DFT results

Within r2SCAN molecular dynamics, the recoil ejection of F from the surface of Si(111), with one H on each top Si atom, then modified (H replaced by F: 2.6 per nm²) (kick along the outward normal to the F atom, which has 1 F-Si bond to the surface and is outermost, 1.15 nm² cell at 0 K, one trajectory after a recoil of 6.659 eV) is found to have a maximum restoring force F_max on F of 4.00 eV/Å, an outward normal displacement of F at peak force of 0.36 Å, an exit angle relative to the surface normal as the fluorine breaks free of 0 deg, an E∥ of F as it clears the surface of 0.00 eV, an instantaneous kinetic energy of the substrate atoms as the F breaks clear of 0.22 eV and a maximum displacement magnitude among slab atoms when the F recoil has just cleared the surface of 0.45 Å.